Formula	System	Theory	Remark	Arrhenius activation energy for desorption of the gaseous product at 250 °C [eV]	Common logarithm of k_des in s⁻¹ for the volatile product at 250 °C
amorphous HfO₂ surface bearing 6.7 OH groups per nm²	reaction OH* + BuCCH → C6H9* + H2O (BuCCH = 1-hexyne), 1.19 nm² supercell, gas pressure 10 Pa	transition-state theory on HSE06-D3(BJ)//r²SCAN+rVV10	not checked against measurements; one patch of a glass that a learned potential made	0.72	9.7
bare Ru(0001) surface	reaction C6H13S* + H2O → HexSH + OH* at a full inhibitor layer of hexanethiol (bound by HexSH → C6H13S* + ½ H2; 5.7 per nm²), 1.57 nm² supercell, gas pressure 10 Pa	transition-state theory on optB88-vdW//r²SCAN+rVV10	r2SCAN+rVV10 missed its lab check on layers' densities and losses	1.87	1.3